First-principles data

trigonal Be3TeSe2 (space group P3_1) / DD-RSH-CAM with spin-orbit coupling / calculated electronic band gap 3.11 eV
tetragonal Tl2GaGe2Si2BO12 (space group I-4) / r2SCAN meta-GGA / total magnetic moment per atom 0.00 μB/atom
monoclinic Nd2NiPdO5 (space group P2/m) / r2SCAN meta-GGA / bulk modulus K 158 GPa
trigonal Rb2Mo2O7(10-10) surface (space group P-3m1) / r2SCAN meta-GGA / γ_surf 0.11 J/m^2
rhombohedral Al3CrO6(01-12) surface (space group R3) / r2SCAN meta-GGA / γ_surf 1.84 J/m^2
trigonal Sc2HfC2O (space group P-3m1) / r2SCAN meta-GGA / formation energy -1.78 eV atom⁻¹
NaSn (space group Cmcm) / rev-vdW-DF2 / total magnetic moment per atom 0.00 μB/atom
monoclinic ZrTeSe2 (space group Pm) / HSE06 hybrid DFT / HSE06 conduction-band complexity factor 4.9 / m_e* (HSE06, lightest direction) 0.09 m0 / HSE06 electron effective mass along the heaviest direction 2.64 m0 / minimum vertical separation between the two lowest conduction bands near the CBM (HSE06) 0.12 eV / assured electron complexity factor (HSE06) 4.9 / assured electron density-of-states effective mass (HSE06) 0.72 m0
Cs2LiCu5Se6 (space group P42/nnm) / r2SCAN meta-GGA / minimum directional plasma frequency 2.02 eV / largest principal value of the plasma frequency tensor 2.06 eV / unscreened plasma frequency along a 2.06 eV / Drude plasma frequency for E ∥ b 2.06 eV / c-axis plasma frequency 2.02 eV / v_F (rms) 2.31 10⁵ m/s
ilmenite-type NiMnO3, temperature: 300 / r2SCAN+U (remark: without scattering by spins) / largest principal value of the r2SCAN+U BTE lattice thermal conductivity tensor at 300 K 25.99 W m⁻¹ K⁻¹ / directionally averaged isotopically pure lattice thermal conductivity κ_lat at 300 K from the Boltzmann transport equation with r²SCAN+U 25.49 W m⁻¹ K⁻¹ / κ_ph,a (300 K, r2SCAN+U BTE) 25.99 W m⁻¹ K⁻¹ / r2SCAN+U phonon thermal conductivity in the b direction at 300 K from the Boltzmann transport equation 25.99 W m⁻¹ K⁻¹ / r²SCAN+U Boltzmann transport lattice thermal conductivity κ_lat along [001] at 300 K 23.16 W m⁻¹ K⁻¹
trigonal Cs2LiCoH6 (space group P-3m1) / r2SCAN+rVV10 / calculated density 3.75 g cm⁻³ / decomposition energy ΔE_d (compound minus competing phases) -44 meV atom⁻¹ / cohesive energy per atom 2.61 eV atom⁻¹
tetragonal Li2AlNb2VO10 (space group I4/m) / r2SCAN meta-GGA / calculated density 3.87 g cm⁻³ / decomposition energy ΔE_d (compound minus competing phases) 116 meV atom⁻¹ / cohesive energy per atom 6.01 eV atom⁻¹
Ni2MnS3 (space group R3m) / r2SCAN meta-GGA / formation energy -0.68 eV atom⁻¹
triclinic NiV2O6 / r2SCAN+U / G 61 GPa / Young modulus 154 GPa
orthorhombic Ti4GaN2 (space group Cmcm) / r2SCAN meta-GGA / total magnetic moment per atom 0.00 μB/atom
tetragonal Zn5SeS4 (space group I-4) / G0W0 from r2SCAN (with r2SCAN's spin-orbit coupling added) / calculated E_g^dir (G0W0+SOC) 3.39 eV / lowest direct bandgap relative to the fundamental bandgap (one-shot GW with spin-orbit interaction) 0.00 eV
orthorhombic LaPb3O (space group Cmcm) / r2SCAN meta-GGA / formation energy -1.36 eV atom⁻¹
tetragonal La2O2Te (space group I4/mmm) / r2SCAN+rVV10 / calculated density 6.57 g cm⁻³ / decomposition energy ΔE_d (compound minus competing phases) -220 meV atom⁻¹ / cohesive energy per atom 6.67 eV atom⁻¹
orthorhombic Ir2Te5 (space group Pbcn) / r2SCAN+rVV10 / formation energy -0.26 eV atom⁻¹
3R-MoS2 (space group R3m) / Boltzmann equation in r2SCAN+rVV10 / coherence fraction κ_C/(κ_P + κ_C) at 300 K from r2SCAN BTE calculations 0.00 % / lattice thermal conductivity anisotropy ratio κ_max/κ_min at 300 K (BTE, r2SCAN) 31.80 / minimum over directions of the lattice thermal conductivity κ_l at 300 K from r2SCAN Boltzmann transport 3.15 W m⁻¹ K⁻¹ / mean phonon Γ/ω at 300 K (r2SCAN BTE) 0.20 % / r²SCAN+rVV10 κ_l,avg at T = 300 K 67.9 W m⁻¹ K⁻¹ [experiment: MoS2 (P63/mmc): thermal conductivity = 50 W/(m K) (multilayer, approximate)]
rock-salt LaN (space group Fm-3m) / HSE06 hybrid DFT / calculated E_g^dir 0.74 eV
orthorhombic OF2 (space group Imm2) / HSE06 hybrid DFT / calculated electronic band gap 5.05 eV
rhombohedral Hf3O (space group R-3c) / r2SCAN meta-GGA / formation energy -1.46 eV atom⁻¹
rhombohedral ScGa2RhO6 (space group R-3m) / r2SCAN meta-GGA / formation energy -2.19 eV atom⁻¹